FeB-type hafnium monosilicide | HSE06 hybrid DFT | formation energy per atom -0.9 eV per atom; vs lab value: formation enthalpy = -142 kJ/mol (298 K)
B19 VPt in Pmma | TM (remark: doubtful: the cell isn't fully relaxed) | formation energy per atom -0.5 eV per atom
Ti2MnPt2CoAl2 in C2 | PET-OMat-S (machine-learned potential) (remark: not the ground state) | formation energy per atom -0.8 eV per atom
Os2Fe4GaSn in Amm2 | LAK (remark: doubtful: it includes the strain energy of another functional's geometry) | formation energy per atom 0.2 eV per atom
CsCl-type indium monoselenide in Pm-3m | DFT (PBEsol) | formation energy per atom -0.2 eV per atom; vs lab value: InSe (phase not stated): formation enthalpy = -28.2 kcal/mol (298 K, combustion calorimetry)
Ta12Cu3Ni in I4/mmm | DFT (PBEsol) | formation energy per atom 0.1 eV per atom
Mn5Fe6Si in Immm | MACE-MPA-0 (machine-learned potential) | formation energy per atom -0.1 eV per atom
AuAg4In in Cmmm | AM05 (remark: doubtful: it includes the strain energy of another functional's geometry) | formation energy per atom -0.1 eV per atom
La2Ir4GeSi3 in P-4m2 | LAK (remark: doubtful: it includes the strain energy of another functional's geometry) | formation energy per atom -1.0 eV per atom
C12H10Cl2ZnN2O4 in P-1 | r²SCAN+D3(BJ) | formation energy per atom -0.5 eV per atom
Nb2V2Pt in Pm, Pm-type order, 55% pairs of dissimilar atoms | AM05 (remark: doubtful: it includes the strain energy of another functional's geometry) | formation energy per atom -0.2 eV per atom
InGa3P4 in P-4m2 | r2SCAN meta-GGA | formation energy per atom -0.5 eV per atom
HfTa2VC3 in R3m | DFT (PBEsol) | formation energy per atom -0.6 eV per atom
KLi2LaBr6 in R3 | HSE06 hybrid DFT | formation energy per atom -2.0 eV per atom
Pb3Se4 in Pbam | MACE-MPA-0 (machine-learned potential) | formation energy per atom -0.3 eV per atom
KMn2S2 in I4/mmm | PET-OMat-S (machine-learned potential) | formation energy per atom -0.7 eV per atom
IrNiSi in P4/nmm | DFT-LDA | formation energy per atom -0.5 eV per atom
CaCrMnP2 in I-4m2 | r2SCAN meta-GGA (remark: doubtful: it relaxed to a cell whose proportions differ from the given one's by over 8%) | formation energy per atom -0.8 eV per atom
Sc2H2IBr3 in P3m1 | DFT-LDA | formation energy per atom -1.8 eV per atom
Hf3AlAs in Cmcm | HSE06 hybrid DFT | formation energy per atom -0.5 eV per atom
WAl2OF5 in I4mm | r2SCAN meta-GGA | formation energy per atom -1.9 eV per atom
TaTi4W5 in P4/mmm | r²SCAN+D3(BJ)+SOC | formation energy per atom 0.1 eV per atom
Zn3Ga3Si2TaO14 in P321 | HSE06 hybrid DFT | formation energy per atom -2.2 eV per atom
H6FeO3F3 in R3m | HSE06 hybrid DFT (remark: not the ground state; doubtful: it includes the strain energy of another functional's geometry) | formation energy per atom -1.6 eV per atom
Sn3Bi in I-42d | r²SCAN+rVV10 (remark: doubtful: it includes the strain energy of another functional's geometry) | formation energy per atom 0.1 eV per atom
Rb2Sb2TeSe3 in P1 | PBEsol+D3(BJ) (remark: doubtful: it includes the strain energy of another functional's geometry) | formation energy per atom -0.5 eV per atom
PbGe2SSe2 in Imm2 | MACE-MPA-0 (machine-learned potential) | formation energy per atom -0.3 eV per atom
KNaLiAg3P2 in R3m | DFT-LDA (remark: doubtful: it includes the strain energy of another functional's geometry) | formation energy per atom -0.3 eV per atom
Ag9Zn in P4/m | r2SCAN meta-GGA | formation energy per atom 0.0 eV per atom
Co4Cu3Pd in P-6m2 | OFR2 | formation energy per atom 0.1 eV per atom
CoTi3Cu4 in P4mm | DFT (PBEsol) | formation energy per atom -0.1 eV per atom
BeZn5Se2Te4 in P3m1 | DFT (PBEsol) | formation energy per atom -0.5 eV per atom